We ran HSE06 on r2SCAN geometries on an O atom (bonded to 3 Ga; 3.21 Å from the defect) at interstitial H (charge +1; as a hydroxyl; nearest metals Ga at 2.3 Å, Ga at 2.4 Å, Ga at 2.5 Å, Ga at 2.7 Å and Ga at 3.1 Å) in amorphous Ga2O3 (remark: such values missed their lab check; a learned potential made the glass) and found that its C_Q(¹⁷O) is 5.92 MHz.
When an O atom (bonded to 2 In, 1 Ga and 1 Zn; 3.32 Å from the defect) at interstitial H (charge -1; as a hydroxyl; nearest metals Ga at 2.5 Å, In at 2.6 Å, In at 2.8 Å, In at 2.8 Å and In at 3.1 Å) in low-density amorphous structure of InGaZnO4 at 5.24 grams per cubic centimetre is calculated with HSE06 on r2SCAN geometries (remark: such values missed their lab check; a learned potential made the glass; metals trap two of the electrons, and in HSE06 such forms are almost never as stable as charge +1), the C_Q(¹⁷O) is 4.55 MHz.
When an O atom (bonded to 2 In and 1 Zn at 1.94 to 2.06 Å) in amorphous oxide with a metal composition of In:Ga:Zn = 10:1:1 (quenched sample no. 1, free of defects) is calculated with LAK on r2SCAN geometries (remark: such values missed their lab check; a learned potential made the glass), the C_Q(¹⁷O) is 5.42 MHz.
We ran LAK on r2SCAN geometries on an O atom (bonded to 2 In and 2 Zn at 2.03 to 2.11 Å) in amorphous oxide with a metal composition of In:Ga:Zn = 1:1:2 (quenched sample no. 1, free of defects) (remark: such values missed their lab check; a learned potential made the glass) and found that its C_Q(¹⁷O) is -1.95 MHz.
When an O atom (bonded to 1 In, 1 Ga and 2 Zn; 3.65 Å from the defect) at an O vacancy (charge +2; the missing O was bonded to 3 In and 1 Zn; nearest metals In at 2.3 Å, In at 2.4 Å, In at 2.4 Å, Zn at 2.7 Å and Ga at 3.6 Å) in amorphous oxide with a metal composition of In:Ga:Zn = 4:1:1 is calculated with LAK on r2SCAN geometries (remark: such values missed their lab check; a learned potential made the glass; includes a lasting rearrangement of the glass), the C_Q(¹⁷O) is -2.45 MHz.
When an O atom (bonded to 3 In at 2.10 to 2.12 Å) in amorphous ternary oxide containing indium and gallium in a mole ratio of 2 to 1 (quenched sample no. 1, free of defects) is calculated with LAK on r2SCAN geometries (remark: such values missed their lab check; a learned potential made the glass), the C_Q(¹⁷O) is 3.95 MHz.
We ran LAK on r2SCAN geometries on an O atom (bonded to 3 In and 1 Ga; 3.90 Å from the defect) at an O vacancy holding one H (charge +1; as H on metal; the missing O was bonded to 2 In and 2 Zn; nearest metals Zn at 2.2 Å, In at 2.2 Å, Zn at 2.6 Å, Zn at 2.6 Å and In at 2.7 Å) in amorphous oxide with a metal composition of In:Ga:Zn = 5:1:6 (remark: such values missed their lab check; a learned potential made the glass) and found that its C_Q(¹⁷O) is 2.08 MHz.
We ran LAK on r2SCAN geometries on an O atom (bonded to 1 In, 1 Ga and 1 Zn; 3.74 Å from the defect) at interstitial H (charge -1; as a hydroxyl; nearest metals Ga at 2.3 Å, In at 2.7 Å, Ga at 2.9 Å, In at 2.9 Å and Ga at 2.9 Å) in amorphous In-Ga-Zn oxide (In:Ga:Zn = 2:2:1) (remark: such values missed their lab check; a learned potential made the glass; metals trap two of the electrons, and in HSE06 such forms are almost never as stable as charge +1) and found that its C_Q(¹⁷O) is 5.03 MHz.
When an O atom (bonded to 2 In and 1 Ga; 2.94 Å from the defect) at an O vacancy (charge +2; the missing O was bonded to 4 In; nearest metals In at 2.4 Å, Ga at 2.4 Å, In at 2.6 Å, In at 2.7 Å and In at 2.7 Å) in amorphous oxide with a metal composition of In:Ga:Zn = 3:1:1 is calculated with r2SCAN meta-GGA (remark: such values missed their lab check; a learned potential made the glass; the structure isn't a minimum in HSE06), the C_Q(¹⁷O) is -3.41 MHz and the asymmetry ηQ of the quadrupole coupling tensor is 0.70.
We ran LAK on r2SCAN geometries on an O atom (bonded to 1 Ga and 3 Zn; 3.11 Å from the defect) at an O vacancy holding one H (charge +1; as H on metal; the missing O was bonded to 4 Zn; nearest metals Zn at 1.7 Å, Zn at 2.1 Å, Zn at 2.7 Å, Zn at 2.7 Å and Ga at 3.2 Å) in amorphous ternary oxide containing gallium and zinc in a mole ratio of 1 to 5 (remark: such values missed their lab check; a learned potential made the glass; the sign means little, as η is near 1) and found that its C_Q(¹⁷O) is -1.99 MHz.
When an O atom (neighbours Ga at 1.87 Å (which has 4 O), Zn at 2.04 Å (4 O), In at 2.19 Å (6 O), In at 2.23 Å (6 O); 2.38 Å from the defect) at interstitial H (charge -1; as H on metal; nearest metals In at 1.8 Å, Zn at 1.8 Å, Ga at 2.8 Å, In at 2.9 Å and Zn at 3.0 Å) in amorphous oxide with a metal composition of In:Ga:Zn = 4:2:3 is calculated with HSE06 on r2SCAN geometries (remark: such values missed their lab check; a learned potential made the glass; usually not the lowest form at this charge), the C_Q(¹⁷O) is -1.80 MHz and the asymmetry ηQ of the quadrupole coupling tensor is 0.47.
We ran HSE06 on r2SCAN geometries on an O atom (bonded to 3 In; 2.97 Å from the defect) at an O vacancy (charge +2; the missing O was bonded to 3 In and 1 Zn; nearest metals Zn at 1.9 Å, In at 1.9 Å, In at 2.6 Å, In at 2.9 Å and In at 3.0 Å) in amorphous oxide with a metal composition of In:Ga:Zn = 3:1:2 (remark: such values missed their lab check; a learned potential made the glass) and found that its C_Q(¹⁷O) is 5.85 MHz.